Calculated properties

1. monoclinic LiSb$_3$O$_8$ in P2$_1$/c, No. 14: DFT-r2SCAN hole effective mass in the heaviest direction 2.15 m₀, energy separation to the next band at the valence band maximum 0.46 eV, minimum CB to CB+1 separation ΔE$_{min}$ around the CBM 1.77 eV, minimum energy spacing between the highest and second-highest valence bands near the band edge 0.18 eV, abs(E$_c$↑ − E$_c$↓) 0.00 eV, energy separation between the VBM and the opposite-spin valence band edge 0.00 eV
2. alpha-BaZr(PO$_4$)$_2$: DFT-r2SCAN net magnetization 0.00 μ_B/atom
3. monoclinic Tl$_2$TiO$_3$ in P2$_1$/m, No. 11: r²SCAN+rVV10 net magnetization 0.00 μ_B/atom
4. ThBeSn in P63/mmc: DFT-r2SCAN net magnetization 0.00 μ_B/atom
5. tetragonal CsHgNbTe$_4$ in I$\bar{4}$, No. 82: DFT-r2SCAN static relative permittivity 10.9
6. rocksalt titanium carbide: DFT-PBEsol smallest principal value of the phonon-limited resistivity tensor at 300 K 12.49 μΩ cm, resistivity anisotropy ρ$_{max}$/ρ$_{min}$ 1.00, square-wire resistivity ρ (w = 8 nm, T = 300 K) 35.2 μΩ cm
7. Sc2GaF9 in P-3m1: DFT-r2SCAN static relative permittivity 6.7
8. tetragonal BeGa$_2$Te$_4$ in I$\bar{4}$, No. 82: DFT-r2SCAN ε$_∞$ 8.98